lead zirconate (PbZrO3) in Pbam, orthorhombic, F_O defect, Wyckoff site 4g with 2 Zr and 1 Pb neighbors at an average distance of 2.21 Å
functional: DFT-HSE06
remark: this charge state isn't settled
minimum F–Zr interatomic distance in charge state +1: 2.21 Å
F displacement from the ideal lattice site, charge state +1: 0.20 Å
minimum F–Zr interatomic distance in charge state -3: 2.25 Å
F displacement from the ideal lattice site, charge state -3: 1.07 Å